{"compound": "titanium (Ti)", "space_group": "P6₃/mmc", "system": "substitutional Ru solute on the Ti site at the (0001) deformation fault (I2)", "method": "r2SCAN meta-GGA", "remark": "this method missed its lab check; a lower structure may be missing", "change in fault energy per 1% of sites, estimated for a dilute random solid solution [mJ/m²]": -8.5}